DFT results

## P63/mmc Zr(0001) on Fm-3m BaO(100)
r2SCAN+rVV10 results
remark: this method failed a lab check: work of separation
work of separation (WoS): 1.35 J m⁻²

## Imma BaAg2(121) on Fm-3m TiC(100)
r2SCAN+rVV10 results
work of separation (WoS): 1.38 J m⁻²
shortest film–substrate distance: 2.24 Å
work function difference (film minus the substrate): -1.96 eV

## P2/c ScNbO4(010) on C2/c Ta2O5(111)
r2SCAN+rVV10 results
work of separation (WoS): 1.13 J m⁻²
shortest film–substrate distance: 2.04 Å
interface dipole: -0.0943 eV

## CsBr(110)/PtS2(0001)
r2SCAN+rVV10 results
work of separation (WoS): 0.249 J m⁻²
shortest film–substrate distance: 3.45 Å
interface dipole: -0.433 eV

## Imm2 Cu2SnTe3(101) on Fm-3m HfO2(111)
r2SCAN+rVV10 results
remark: this method failed a lab check: work of separation
work of separation (WoS): 0.557 J m⁻²

## Bi(01-12)/Mo3Al2C(110)
r2SCAN+rVV10 results
work of separation (WoS): 1.97 J m⁻²
shortest film–substrate distance: 2.72 Å
work function difference (film minus the substrate): -0.258 eV

## TaB2(0001)/SrO(100)
r2SCAN+rVV10 results
remark: this method failed a lab check: work of separation
work of separation (WoS): 1.24 J m⁻²

## Cu(110)/CsGeI3(11-20), coincidence cell 2
r2SCAN+rVV10 results
remark: this method failed a lab check: work of separation
work of separation (WoS): 0.962 J m⁻²

## ZrIr3(100)/cubic LaAlO3(100), coincidence cell 3
r2SCAN+rVV10 results
remark: this method failed a lab check: work of separation
work of separation (WoS): 3.06 J m⁻²

## Zn(0001)/KErS2(0001), coincidence cell 2
r2SCAN+rVV10 results
remark: this method failed a lab check: work of separation
work of separation (WoS): 0.298 J m⁻²

## Al(100)/LaMg(100), coincidence cell 3
r2SCAN+rVV10 results
work of separation (WoS): 2.02 J m⁻²
shortest film–substrate distance: 3.10 Å
work function difference (film minus the substrate): 1.84 eV

## Ta3AlC2(0001)/Ru2Si(001)
r2SCAN+rVV10 results
work of separation (WoS): 5.33 J m⁻²
shortest film–substrate distance: 2.49 Å
work function difference (film minus the substrate): 0.359 eV

## CaGeN2(001)/ZnO(11-20)
r2SCAN+rVV10 results
work of separation (WoS): 2.76 J m⁻²
shortest film–substrate distance: 1.87 Å
interface dipole: -1.72 eV

## P-4m2 AlGaAs2(001) [zincblende (100)] on Amm2 BaTiO3(100), fit 2
r2SCAN+rVV10 results
work of separation (WoS): 1.32 J m⁻²
shortest film–substrate distance: 1.87 Å
interface dipole: 0.286 eV

## PbSe(100)/YCuO2(11-22)
r2SCAN+rVV10 results
work of separation (WoS): 1.24 J m⁻²
shortest film–substrate distance: 2.22 Å
interface dipole: -0.0993 eV

## F-43m GaSb(110) on I41/amd ZrSiO4(100)
r2SCAN+rVV10 results
work of separation (WoS): 0.687 J m⁻²
shortest film–substrate distance: 2.04 Å
interface dipole: 0.183 eV